Calculated properties

r2SCAN run on S substituting for Al at the coincidence interface of Al3Sc(111) with N-terminated wurtzite AlN(000-1), one solute atom per 1.16 nm², matched at 4:13 surface cells, rotated by 13.9°, AlN strained by 3.2% and 3.2% (remark: not checked against measurements; an idealized interface, with no sites tried inside the AlN; the conductor would break within itself first; the fracture surfaces are metastable) finished: free surface segregation energy, bulk Al3Sc substitutional site → Al3Sc fracture surface (negative when surface-bound) = -3.22 eV
r2SCAN on HSE06 geometries run on monoclinic zirconium oxide, complex of an Al-on-Zr substitution and a Ta-on-Zr substitution (Al_Zr–Ta_Zr), charge +1, spin 1/2, about C1 symmetry, nucleus: O with 3 Zr at 2.04 to 2.18 Å, 2.98 Å from the atom with the most spin (remark: a lower, rearranged state exists) finished: electric quadrupole interaction constant eQV_zz/h of O-17 = -0.96 MHz, spin density integrated over the atom's Voronoi cell = 0.025 electrons
r2SCAN run on Ga_i in amorphous HfO2, charge state +2, ground-state site in each structural model, averaged over models (remark: this method missed its lab check; a learned potential made the glass; charge or spin leaves the guest in some cells) finished: nearest-neighbor distance of Ga = 1.88 Å
r2SCAN run on amorphous indium gallium zinc oxide with an atomic ratio of In:Ga:Zn = 4:2:3, In atom (bonded to 5 O; 2.91 Å from the defect) at interstitial H (charge +1; as a hydroxyl; nearest metals In at 2.6 Å, In at 2.7 Å, In at 2.8 Å, In at 2.9 Å and Ga at 3.1 Å) (remark: not checked against measurements; a learned potential made the glass; without the cell's charged background, about 0.2 eV higher per unit of positive charge; with the core hole its sign may differ) finished: In 1s binding energy shift in the initial-state approximation, relative to the In mean in the pristine film = 0.24 eV, change in the atom's initial-state In 1s binding energy on introducing the defect = 0.04 eV
HSE06 on r2SCAN geometries run on amorphous Ga-Zn oxide (Ga:Zn = 1:1), Zn atom (bonded to 4 O; 2.45 Å from the defect) at interstitial H (charge -1; as a hydroxyl; nearest metals Zn at 2.4 Å, Ga at 2.4 Å, Zn at 2.4 Å, Zn at 2.6 Å and Ga at 3.2 Å) (remark: such values missed their lab check; a learned potential made the glass; metals trap two of the electrons; includes a lasting rearrangement of the glass) finished: zinc-67 quadrupolar coupling C_Q = -23.2 MHz
RPBE run on Ag adatom on Ir(100) (remark: the same calculation in r2SCAN+rVV10 missed its lab check on metal adatoms) finished: ΔE_ads from the free atom (negative = exothermic) = -2.516 eV
harmonic transition-state theory on rev-vdW-DF2 run on splitting of RuCl2(CO)3* into RuCl2(CO)2* and CO* on the (0001) face of ruthenium with preadsorbed aluminum at 13.8 × 10¹⁴ cm⁻², simulation cell of 1.02 nm² in the surface plane (remark: this method missed its lab check on clean surfaces' barriers; an adsorbed state may be short-lived; it may split as it lands; the surface itself rearranges; only an estimate, as no saddle converged; may be too fast, as any rise to the separated fragments isn't counted) finished: log10(kf/s⁻¹) at 200 °C = 0.5, log10(kf/s⁻¹) at 300 °C = 2.8, log10(kf/s⁻¹) at 400 °C = 4.4
r2SCAN with semicore states run on amorphous indium gallium zinc oxide with an atomic ratio of In:Ga:Zn = 5:1:3, O atom (bonded to 3 In and 1 Zn at 2.11 to 2.30 Å), pristine structure from quench run 5 (remark: such values missed their lab check; a learned potential made the glass) finished: C_Q(¹⁷O) = 3.32 MHz